DFT results

[rVV10] AsAuS4 (space group P-1): isotropic shear modulus μ (Hill approximation) = 7.97 GPa, Young's modulus (Voigt–Reuss–Hill average) = 20.85 GPa, Poisson's ratio (Voigt–Reuss–Hill average) = 0.308